Calculated properties

- Ca2Rh2Mg [Immm]: PBEsol heat of formation -0.36 eV atom⁻¹
- Mg4GeSn [R-3m]: HSE06 (remark: doubtful: it includes the strain energy of another functional's geometry) heat of formation -0.27 eV atom⁻¹
- CoRh4Al5 [P4/m]: LDA (remark: doubtful: it includes the strain energy of another functional's geometry) heat of formation -0.99 eV atom⁻¹
- BiInSb2Se6 [Cm]: r²SCAN+rVV10 (remark: doubtful: it includes the strain energy of another functional's geometry) heat of formation -0.42 eV atom⁻¹
- NbCo [P2/m]: HSE06 heat of formation 0.27 eV atom⁻¹
- AuCuHgSiS4 [I-4]: r2SCAN heat of formation -0.38 eV atom⁻¹
- Mn2Co4Al3In3 [I4/mmm]: r²SCAN+rVV10 heat of formation -0.09 eV atom⁻¹
- Ta2O5 [Cmmm]: PBEsol heat of formation -2.88 eV atom⁻¹; vs experiment: Ta2O5 (phase not stated): formation enthalpy = -2040 kJ/mol (298 K)
- CoIn2Cu [P4/mmm]: WC (remark: not the ground state; doubtful: it includes the strain energy of another functional's geometry) heat of formation 0.16 eV atom⁻¹
- Ta3VPt4 [I4/mmm]: AM05 (remark: doubtful: it includes the strain energy of another functional's geometry) heat of formation -0.62 eV atom⁻¹
- chalcopyrite AgAlSe2 [I-42d]: r²SCAN+D3(BJ)-ATM heat of formation -0.72 eV atom⁻¹
- HfZrTa2Si2 [Cm]: r²SCAN+SOC heat of formation -0.68 eV atom⁻¹
- Li2LaBiSe4 [P2/m]: r2SCAN heat of formation -1.39 eV atom⁻¹
- LaRu2Al2 [I4/mmm]: PET-OMAD-S (machine-learned potential) heat of formation -0.37 eV atom⁻¹
- AgCuIn2S4 [I-4]: MACE-MPA-0 (machine-learned potential) heat of formation -0.46 eV atom⁻¹
- Ge2SO3 [P21]: r2SCAN heat of formation -1.37 eV atom⁻¹
- YCrO3 [R-3c]: HSE06 (remark: not the ground state) heat of formation -3.03 eV atom⁻¹
- Cd2Hg2ZnS5 [R3m]: r²SCAN+D3(BJ)-ATM+SOC heat of formation -0.64 eV atom⁻¹
- Sc2Te [P63mc]: HSE06 heat of formation -0.70 eV atom⁻¹
- MnPtS4 [P-1]: LDA (remark: doubtful: it includes the strain energy of another functional's geometry) heat of formation -0.52 eV atom⁻¹
- NiAs-type NbS: PET-MAD-S 1.6 (machine-learned potential) heat of formation -1.10 eV atom⁻¹
- Zr2GaC [R3m]: PET-MAD-S 1.6 (machine-learned potential) heat of formation -0.83 eV atom⁻¹
- Ti2TaSi2 [P4/mbm]: AM05 heat of formation -0.85 eV atom⁻¹
- LaAg2Zn [R-3m]: r2SCAN heat of formation -0.23 eV atom⁻¹